formula  space group  theory  formation energy from the elements [eV per atom]
GaVO4  P2/c  HSEsol  -2.25
mullite-type Bi2Ga4O9  -  DFT-r2SCAN  -1.84
HgSbO3  P41212  DFT-r2SCAN  -1.17
Y2BiSe4  Imma  DFT-r2SCAN  -1.53